DFT results

formula & symmetry & case & functional & remark & E$_{vac}$ − E$_{VBM}$ [eV] \\
\hline
zinc metasilicate (11-20) & R3m, no. 160 & d$_{slab}$ = 11.0 Å & sX-LDA & - & 8.42 \\
SrPdTe (110) & I4$_{1}$md, no. 109 & d$_{slab}$ = 4.7 Å & HSE06 hybrid DFT & - & 4.20 \\
Pb$_{3}$Sn$_{2}$Se$_{5}$ (11-20) & R-3m, no. 166 & d$_{slab}$ = 8.5 Å & HSE06 hybrid DFT & - & 4.74 \\
Na$_{2}$HgF$_{4}$ (010) & C2/m, no. 12 & d$_{slab}$ = 5.1 Å & r2SCAN meta-GGA & - & 5.80 \\
CsSrBr3 & R3c & (11-20) surface, 4.2 Å film & HSE06 hybrid DFT & - & 6.97 \\
MgZn$_{2}$Se$_{3}$ (100) & I-4m2, no. 119 & d$_{slab}$ = 10.1 Å & r2SCAN meta-GGA & - & 6.10 \\
AgSbS2 & Pnma & (100) surface, 12.3 Å film & r2SCAN meta-GGA & - & 5.68 \\
thortveitite-type manganese(II) diarsenate (110) & - & d$_{slab}$ = 10.4 Å & DFT-LDA & not the ground state & 5.15 \\